crystal; case; functional; remark; result
silicon (100) surface in the 2×1 reconstruction with one fluorine atom at each end of every dimer; "etch step (*Si)2SnF2 → the surface without it + SnF2(g) (SnF2 leaving; once the site has reacted with 1 F2; Sn in place of the reacting Si atom), simulation cell of 1.18 nm²"; rev-vdW-DF2//r²SCAN+rVV10; r2SCAN+rVV10 missed its lab check on desorption; energy of reaction to form the isolated products 1.52 eV
Si-rich a-SiN:H with 13 at.% H (Si52N56H16 model); reaction Si-N + HCl → Si-Cl + H-N of one molecule with one Si-N bond, at one 1.76 Å bond picked for a low product, with the attacked Si bonded to 1 H, 2 N and 1 Si, and the leaving N to 3 Si at angles of 119° and 125° to the bond; r²SCAN on r²SCAN+rVV10 geometries; "the same calculation in r2SCAN+rVV10 missed its lab check on reaction energies; the glass is a bond-switching model"; energy of the product minus that of the free molecule plus the empty glass -0.65 eV
reaction Si3H8* + F* → SiH3SiH2SiH2* + HF* on Si-terminated PtSi(011) (axes b < a < c) precovered with 5.1 F per nm²; in-plane cell area 1.58 nm²; optB88-vdW//rev-vdW-DF2; "not checked against measurements; it may split as it lands; the surface itself rearranges"; ΔE_rxn (species adsorbed separately) 0.73 eV
the reaction SiHOC(CH3)(CHC(CH3)(O))* → SiOC(CH3)(CHC(CH3)(O))* + H* on Sc/Si-terminated ScSi(010) (axes c < a < b); -; optB88-vdW//rev-vdW-DF2; not checked against measurements; ΔE_rxn (species adsorbed separately) 0.03 eV
reaction Al(N(CH3)2)2Cl* → Al(N(CH3)2)Cl* + N(CH3)2* on Al-terminated D023-ZrAl3(110); -; rev-vdW-DF2; this method puts whole depositions too far uphill; ΔE_rxn (species adsorbed separately) -0.31 eV
the reaction CH3CH2OH* → CH2CH2OH* + H* on Ir(111) precovered with 1.9 (Cp) per nm²; 1.61 nm² cell; r²SCAN+rVV10//rev-vdW-DF2; "not checked against measurements; the layer has a lower arrangement that the search missed"; ΔE_rxn (species adsorbed separately) -0.29 eV
amorphous Si:H at 10 at.% H concentration (cell composition H12Si108); reaction Si-H + CH3OH → Si-OCH3 + H2 of one molecule with one Si-H bond, at one representative 1.5 Å bond, attacked Si with bond lengths Si–H 1.50 Å and Si–Si 2.33, 2.35 and 2.48 Å, leaving H bonded to 1 Si; r²SCAN+rVV10; "this method missed its lab check on reaction energies; a learned potential made the glass; some cells of the glass have a lower form"; E(reacted glass) + E(gas-phase by-product) − E(pristine glass) − E(gas-phase reactant) -0.06 eV
H elimination from adsorbed CH3OH to adsorbed CH3O on Si-terminated ZrSi2(021) (lattice axes c < a < b); -; optB88-vdW//rev-vdW-DF2; not checked against measurements; ΔE_rxn (species adsorbed separately) -1.51 eV
reaction Ni(tmeda)(CH3)Cl* → Ni(tmeda)Cl* + CH3* on Al-terminated NiAl(100); tmeda: tetramethylethylenediamine; optB88-vdW//rev-vdW-DF2; "this method puts whole depositions too far uphill; a bond is so stretched that an adsorbate may be little more than its pieces"; ΔE_rxn (species adsorbed separately) -1.34 eV
2×1-reconstructed diamond(001) surface, otherwise fully H-terminated; "reaction SiH3* → SiH2* + H* (decomposition of an adsorbed fragment; the group's H moves to a surface C atom that is bonded to its site) at the two atoms of one dimer (C-SiH3 and bare C), A = 1.01 nm² per surface cell"; RPBE//r²SCAN+rVV10; not checked against measurements; reaction energy -0.58 eV
surface reaction AlH(CH3)I* → AlH(CH3)* + I* over η2-CuAl(001) (Al/Cu termination, b < c < a setting); -; optB88-vdW//rev-vdW-DF2; this method puts whole depositions too far uphill; ΔE_rxn (species adsorbed separately) -0.11 eV
amorphous Si2N2O terminated with 1.7 NH2, 3.4 OH and 3.4 NH groups per nm²; etch step (*NH)2(*O)Si(OH) + HF(g) → (*NH)2SiF(OH) + *OH (HF breaking the Si-O back bond), cleavage of the 1.66 Å bond of the Si initially coordinated by O at 1.62 and 1.66 Å and N at 1.70 and 1.73 Å, cell area 1.18 nm²; RPBE//r²SCAN+rVV10; "not checked against measurements; its edge-sharing tetrahedra may be unusually reactive; one patch of a glass that a learned potential made; one site of one small amorphous model; the product has a lower form; the surface is metastable, as it has a lower form"; reaction energy ΔE_r (product relative to isolated reactants) -0.28 eV
bare GaP(110); "etch step (*Cl)(*PCl)GaCl2 → the surface without it + GaCl3(g) (GaCl3 leaving; once the site has reacted with 3 Cl2), 1.25 nm² cell"; RPBE//r²SCAN+rVV10; not checked against measurements; overall reaction energy to the desorbed products -0.10 eV
clean copper (111) surface; "reaction OH* → O* + H* (ligand's decomposition on a metal; following H2O → OH* + H), A = 0.88 nm² per surface cell"; rev-vdW-DF2//r²SCAN+rVV10; not checked against measurements; "reaction energy 0.69 eV; E_rxn to the product, at the best site located 0.61 eV"
phosphosilicate glass with one P to eight Si (modelled as Si32P4O74); reaction Si-O + H2S → Si-SH + H-O of one molecule with one Si-O bond, at one 1.62 Å bond picked as typical, with the attacked Si bonded to 4 O, and the leaving O to 2 Si at an angle of 148° to the bond; r²SCAN+rVV10; "this method missed its lab check on reaction energies; the glass is a bond-switching model"; energy of the product minus that of the free molecule plus the empty glass 1.37 eV
rearrangement of Hf(NH2)F4* into Hf(HF)(NH)F3* on the Hf/N termination of HfN(100); -; optB88-vdW//rev-vdW-DF2; this method puts whole depositions too far uphill; ΔE_rxn (species adsorbed separately) 2.29 eV
amorphous Si4O5N2; reaction Si-N + HCl → Si-Cl + H-N of one molecule with one Si-N bond, at one 1.75 Å bond picked for a low transition state, with the attacked Si bonded to 2 O and 2 N, and the leaving N to 3 Si at angles of 115° and 129° to the bond; r²SCAN+rVV10; "this method missed its lab check on reaction energies; a learned potential made the glass; the attacked bond doesn't fully break"; energy of the product minus that of the free molecule plus the empty glass -0.24 eV
reaction Ni(tmeda)Cl* → Ni(tmeda)* + Cl* on Ni/Si-terminated NiSi(010) (axes b < a < c); tmeda: tetramethylethylenediamine; rev-vdW-DF2; this method puts whole depositions too far uphill; ΔE_rxn (species adsorbed separately) -0.63 eV
the reaction Rh(C2H4)2* → Rh(C2H4)* + C2H4* on Al/Rh-terminated RhAl(110) precovered with 11.9 Al per nm²; 1.01 nm² cell; RPBE//rev-vdW-DF2; this method puts whole depositions too far uphill; ΔE_rxn (species adsorbed separately) -0.70 eV
clean (001) surface of anatase TiO2; "etch step (*Cl)2(*O)TiCl2 → the surface without it + TiCl4(g) (TiCl4 leaving; once the site has reacted with 4 HCl), surface area of 1.28 nm² per cell"; ωB97M-V//r²SCAN+rVV10; "not checked against measurements; it's only for a move to another site; the surface is metastable, as it has a lower form"; reaction energy to the adsorbed products, before desorption 1.10 eV
Al(CH3)3_ads + MoF6_ads → Al(CH3)3F_ads + MoF5_ads over Mo(111); -; RPBE//rev-vdW-DF2; this method puts whole depositions too far uphill; ΔE_rxn (species adsorbed separately) -0.71 eV
a-SiCN:H with 21 at.% H (modeled as Si46N32C26H28); reaction Si-C + H2 → Si-H + H-C of one molecule with one Si-C bond, mean from a sample of 3 typical bonds; r²SCAN on r²SCAN+rVV10 geometries; "the same calculation in r2SCAN+rVV10 missed its lab check on reaction energies; the glass is a bond-switching model; this glass's gap and easiest reactions may be those of defects"; energy of the product minus that of the free molecule plus the empty glass 1.70 eV
β-Si3N4(0001) with 6.0 NH2 and 6.0 NH per nm²; "reaction N-H* + N-Ta(NMe2)4* → (N)2Ta(NMe2)3* + HNMe2 (later ligand exchange; following N-H* + Ta(NMe2)5 → N-Ta(NMe2)4* + HNMe2; the grafted Ta is bonded to one NH of the surface), 1.50 nm² cell"; rev-vdW-DF2//r²SCAN+rVV10; not checked against measurements; ΔE_rxn,sep at the best site found 0.52 eV
reaction Al(dmap)Cl* → AlCl* + dmap* on Al-terminated Ni2Al3(10-11); dmap: 1-dimethylamino-2-propoxide; r²SCAN+rVV10//rev-vdW-DF2; this method puts whole depositions too far uphill; ΔE_rxn (species adsorbed separately) 0.01 eV
GeSe in the amorphous state; reaction Ge-Ge + H2 → Ge-H + H-Ge of one molecule with one Ge-Ge bond, lowest among the bonds of this kind examined; PBE0-D3(BJ) on r²SCAN+rVV10 geometries; "the same calculation in r2SCAN+rVV10 missed its lab check on reaction energies; a learned potential made the glass"; energy of the product minus that of the free molecule plus the empty glass 0.09 eV
hydroxylated m-HfO2(001) surface with 7.6 nm⁻² of bridging OH; "reaction O-H* + O-SiH3* → (O)2SiH2* + H2 (later ligand exchange; following O-H* + SiH3(NiPr2) → O-SiH3* + HNiPr2; the grafted Si is bonded to one O of the surface), in-plane supercell area of 1.06 nm²"; rev-vdW-DF2//r²SCAN+rVV10; "not checked against measurements; may be largely strain"; "reaction energy ΔE with the products at infinite separation 0.09 eV; reaction energy to the adsorbed products, before desorption 0.12 eV; desorption energy of the gas-phase product -0.03 eV"
(110)-oriented IrO2 with a clean surface; "etch step *OH + *OH → *O + H2O(g) (H2O forming from OH and a neighbouring OH; once the site has reacted with 2 HBr), surface area of 1.20 nm² per cell"; RPBE//r²SCAN+rVV10; "not checked against measurements; the initial surface may have a lower form"; reaction energy to the adsorbed products, before desorption 1.37 eV
(111) face of Cu2O with no preadsorbed species; etch step HCl(g) → Cl (on 1 Cu) + H (on 1 O), with the surface's Cu-Cu formed, and Cu-Cu parted (HCl splitting its H-Cl bond, starting over Cu and O), simulation cell of 1.24 nm²; RPBE//r²SCAN+rVV10; "not checked against measurements; the surface is metastable, as it has a lower form"; reaction energy ΔE_r (product relative to isolated reactants) -1.11 eV
reaction Ru(chd)(CO)3* + O* → Ru(cyclo[CH2CHCHCHCHCH])(CO)3* + OH* on Ru(10-15); chd: 1,3-cyclohexadiene; rev-vdW-DF2; "this method puts whole depositions too far uphill; an adsorbate's ring lies on the surface, and has nearly left its metal"; ΔE_rxn (species adsorbed separately) -0.46 eV
α-cristobalite SiO2 cut along the (101) plane and hydroxylated to 4.9 Q³ Si–OH groups per nm²; "etch step (*O)SiF3 + HCl(g) + NH3(g) → *OH + NH3(g) + SiClF3(g) (HCl breaking the last Si-O back bond, with NH3 as the proton's relay; once the site has reacted with 2 HF), simulation cell of 1.63 nm²"; r²SCAN+rVV10; not checked against measurements; "energy of reaction for infinitely separated reactants and products 0.55 eV; ΔE on going from isolated reactants to isolated products at the preferred site among those tested 0.36 eV; energy of the adsorbed products relative to the separated reactants -0.66 eV"
the reaction RuO3(OH)* → RuO4* + H* on Al/Ru-terminated RuAl(110); -; optB88-vdW//rev-vdW-DF2; this method puts whole depositions too far uphill; ΔE_rxn (species adsorbed separately) -0.72 eV
the reaction Rh(C2H4)(Cp)* → Rh(Cp)* + C2H4* on Rh(100); -; r²SCAN+rVV10//rev-vdW-DF2; "this method puts whole depositions too far uphill; a bond is so stretched that an adsorbate may be little more than its pieces; a pose with a barely broken bond is lower"; ΔE_rxn (species adsorbed separately) 0.38 eV